First-principles data

monoclinic La2GeSiO7 [Cm] was studied in GGA-PBE, where its average nearest-neighbor distance at the 6-coordinate La site equals 2.437 Å. Within GGA-PBEsol, monoclinic YLaSi2O7 [C2] is found to have an average nearest-neighbor distance at the 6-coordinate La site of 2.419 Å. Within GGA-PBE, monoclinic Pb2LaPS6 [C2/m] is found to have an average nearest-neighbor distance at the 6-coordinate La site of 2.837 Å.